Relaxed structures from a DFT study of the gas-phase ligand exchange Rh(hfac)(CO)2 + SiH3N(CH3)2 → Rh(N(CH3)2)(CO)2 + SiH3OC(CF3)(CHC(CF3)(O)); hfac: hexafluoroacetylacetonate

They can include metastable forms and fragments. Learned potentials proposed many of the starting structures.

The products' complex (9 C, 6 F, 10 H, 1 N, 4 O, 1 Rh and 1 Si atoms, singlet), relaxed in ωB97X-D3(BJ):
32
pbc="F F F"
Rh -2.649 0.856 0.382
C -3.953 0.587 -0.976
O -4.725 0.429 -1.798
C -3.912 0.887 1.768
O -4.655 0.91 2.631
O 1.629 0.761 -0.203
C 2.473 -0.11 0.18
C 2.201 -1.267 0.896
H 3.004 -1.943 1.176
C 0.855 -1.637 1.093
O -0.146 -0.942 0.817
C 0.517 -3.044 1.632
F -0.266 -2.953 2.711
F -0.138 -3.739 0.688
F 1.617 -3.735 1.968
C 3.908 0.186 -0.296
F 3.95 0.178 -1.638
F 4.786 -0.723 0.153
F 4.299 1.392 0.131
C -0.837 -0.275 -1.767
H -1.014 -1.206 -1.22
H 0.173 -0.303 -2.213
H -1.574 -0.209 -2.584
N -0.977 0.892 -0.884
C -0.964 2.117 -1.706
H -1.144 3.001 -1.084
H -1.753 2.059 -2.473
H 0.012 2.233 -2.209
Si 0.021 1.064 0.669
H 0.629 0.876 2.025
H -1.472 1.113 1.557
H 0.103 2.547 0.575

The products' complex (9 C, 6 F, 10 H, 1 N, 4 O, 1 Rh and 1 Si atoms, singlet), relaxed in ωB97X-D3(BJ):
32
pbc="F F F"
Rh -0.662 1.578 2.236
C -1.243 1.317 3.999
O -1.579 1.132 5.072
C -1.62 3.207 2.022
O -2.188 4.184 1.884
O -0.844 -0.879 0.315
C -0.887 -1.921 -0.374
C 0.131 -2.397 -1.223
H -0.002 -3.32 -1.78
C 1.227 -1.58 -1.468
O 1.5 -0.483 -0.886
C 2.226 -1.938 -2.585
F 3.463 -2.038 -2.084
F 2.224 -0.975 -3.52
F 1.92 -3.099 -3.183
C -2.231 -2.677 -0.29
F -2.227 -3.801 -1.022
F -2.498 -3.004 0.979
F -3.22 -1.889 -0.742
C -0.766 1.64 -0.79
H -0.283 1.363 -1.743
H -1.129 2.676 -0.874
H -1.628 0.987 -0.622
N 0.194 1.544 0.32
C 1.206 2.606 0.17
H 1.891 2.608 1.024
H 1.793 2.449 -0.752
H 0.71 3.588 0.112
Si 0.932 -0.079 0.833
H 0.21 0.148 2.397
H 1.155 -1.476 1.322
H 2.225 0.527 1.253
